Q: What does TASK give for LiCrCoIO6 (R3)?
A: The largest on-site spin moment is 3.021 μ_B.

Q: What does BEEF-vdW give for a free-standing 2D crystal of Mo2NbSe6?
A: The largest on-site spin moment is 0.346 μ_B.

Q: What does r²SCAN give for a neutral H interstitial in CoPbO6At (P312) (27-atom cell) (remark: doubtful)?
A: The largest on-site spin moment is 0.706 μ_B.

Task: estimate the r²SCAN result for the ferric arsenate (100) surface (No. 31) (film 8.7 angstroms in thickness) (remark: not the ground state).
Answer: largest on-site spin moment 4.155 μ_B

Q: What does MS1 give for a Ni substitutional on Al (Ni_Al) in β-aluminum titanate (No. 63) (12.5% Ni substitution) (remark: doubtful: the result may owe much to the strain of another method's geometry)?
A: The largest on-site spin moment is 0.908 μ_B.

Q: What does r2SCAN+rVV10 give for a free-standing 2D crystal of vanadium oxydibromide (No. 71) (thickness 1 layer)?
A: The largest on-site spin moment is 0.905 μ_B.

Task: estimate the r²SCAN result for GdNbO4 (C2/c).
Answer: largest on-site spin moment 6.934 μ_B

Q: What does HISS give for Ba3FeO9Sn2 (No. 164)?
A: The largest on-site spin moment is 3.904 μ_B.

Q: What does HSE06 give for Ga2MnO8Sb (No. 65)?
A: The largest on-site spin moment is 2.877 μ_B.

Q: What does LDA give for the F6InMoZn (11-20) surface (No. 149) (film 11.0 angstroms in thickness)?
A: The largest on-site spin moment is 2.528 μ_B.

Q: What does HSE06 give for ThCrS3 (Pnma) (remark: not the ground state)?
A: The largest on-site spin moment is 3.378 μ_B.

Q: What does HSE06+D3 give for a sheet of V2CdBr6 (C2/m) (1 layer) (remark: not the ground state)?
A: The largest on-site spin moment is 2.690 μ_B.

Task: estimate the HSE06 result for F6K2LiNi (No. 225).
Answer: largest on-site spin moment 0.873 μ_B

Q: What does HSE06 give for the calcium iridate (0001) surface (No. 148) (film 4.8 angstroms in thickness)?
A: The largest on-site spin moment is 0.540 μ_B.

Q: What does LDA give for an Os substitutional on Ru (Os_Ru) in F6PdRu (No. 148) (1/4 substitution)?
A: The largest on-site spin moment is 1.205 μ_B.

Task: estimate the HSE06 result for BaLaNiO6Ru (No. 82).
Answer: largest on-site spin moment 1.846 μ_B

Task: estimate the DSH result for a neutral Cs monovacancy (V_Cs) in CsH2N (No. 1) (52-atom supercell) (remark: doubtful: the result may have an error that comes from the set-up or the analysis).
Answer: largest on-site spin moment 0.316 μ_B

Q: What does HSE06 give for CoInS3Ti (No. 11)?
A: The largest on-site spin moment is 2.046 μ_B.

Task: estimate the r2SCAN+rVV10 result for Cu2MnSe4Si (No. 121).
Answer: largest on-site spin moment 4.404 μ_B

Task: estimate the r2SCAN+rVV10 result for the (001) surface of CaCrO3 (Pnma) (5.2 Å film) (remark: not the ground state).
Answer: largest on-site spin moment 1.629 μ_B

Q: What does GGA-PBEsol give for a (110) slab of I3InMn (thickness ≈ 8 Å, indices referred to the ordered cell, Br substituted for the outermost I) (remark: doubtful: the result may have an error that comes from the set-up or the analysis)?
A: The largest on-site spin moment is 4.220 μ_B.

Task: estimate the MS0 result for AgBaF6Ni (No. 5).
Answer: largest on-site spin moment 1.391 μ_B

Task: estimate the HSE06 result for a (001) slab of CeClTe (approximately 8 Å thick, with O on the outermost Te sites).
Answer: largest on-site spin moment 0.998 μ_B

Task: estimate the DSH result for Se substituting for Ga in hexagonal YGaO3 (P63cm) (1 in 6) (remark: doubtful: differences from other cells or methods may come from unequal k-meshes, smearings or other settings).
Answer: largest on-site spin moment 0.245 μ_B

Task: estimate the GGA-PBEsol result for the B2Ba2CoO6 (100) surface (No. 12) (film 12.5 angstroms in thickness) (remark: not the ground state).
Answer: largest on-site spin moment 2.533 μ_B

Task: estimate the HSE06 result for the MoO8VW2 (010) surface (No. 65) (film 6.8 angstroms in thickness) (remark: doubtful).
Answer: largest on-site spin moment 2.385 μ_B

Task: estimate the GGA-PBEsol result for Cd4MnS5 (No. 82).
Answer: largest on-site spin moment 4.122 μ_B

Task: estimate the PBEsol+SOC result for FeLiMgO3 (No. 5).
Answer: largest on-site spin moment 3.809 μ_B and largest orbital moment magnitude on any atom 0.025 μ_B

Q: What does r2SCAN+rVV10 give for Rb2NaMnO4 (P21/m)?
A: The largest on-site spin moment is 1.531 μ_B.

Q: What does GAM give for ScVO3 (Pnma)?
A: The largest on-site spin moment is 1.889 μ_B.

Q: What does GGA-PBEsol give for the KNaNbO5Sm (100) surface (No. 129) (film 5.6 angstroms in thickness)?
A: The largest on-site spin moment is 4.898 μ_B.

Q: What does LDA+U give for CsGdTe4 (No. 125)?
A: The largest on-site spin moment is 6.913 μ_B.